interstitial H in amorphous InGaZnO4 of low density (5.24 g/cm³) (168-atom sample no. 7) was studied in HSE06 + transition-state theory with r²SCAN prefactors (remark: a learned potential made the glass; the activation energy is too high, to judge by measurements), where its E_a from an Arrhenius fit of the defect diffusivity over 100–400 °C, charge state +1 equals 1.11 eV and its log D_0 (base 10, D_0 in cm²/s) from the Arrhenius relation D = D_0 exp(-E_a/kT), q = +1, 100 to 400 °C equals -2.0. H at an interstitial site in amorphous In-Zn oxide (In:Zn = 1:3 at. ratio) (average over samples) was studied in HISS + transition-state theory with r²SCAN prefactors (remark: a learned potential made the glass; the activation energy is too high, to judge by measurements), where its E_a from an Arrhenius fit of the defect diffusivity over 100–400 °C, charge state +1 equals 1.36 eV. Within DD-PBE0 + transition-state theory with r²SCAN prefactors, H_i defect in amorphous In-Ga-Sn oxide, cation ratio In:Ga:Sn = 4:1:1 (realization no. 1 of the 155-atom cell) (remark: a learned potential made the glass; the activation energy is too high, to judge by measurements) is found to have an E_a from an Arrhenius fit of the defect diffusivity over 100–400 °C, charge state +1 of 1.31 eV and a log D_0 (base 10, D_0 in cm²/s) from the Arrhenius relation D = D_0 exp(-E_a/kT), q = +1, 100 to 400 °C of -1.9. H at an interstitial site in amorphous In-Zn oxide (In:Zn = 1:1 at. ratio) (realization no. 5 of the 162-atom cell) was studied in HSE06 + transition-state theory with r²SCAN prefactors (remark: a learned potential made the glass; the activation energy is too high, to judge by measurements), where its E_a from an Arrhenius fit of the defect diffusivity over 100–400 °C, charge state +1 equals 1.35 eV and its log D_0 (base 10, D_0 in cm²/s) from the Arrhenius relation D = D_0 exp(-E_a/kT), q = +1, 100 to 400 °C equals -0.7.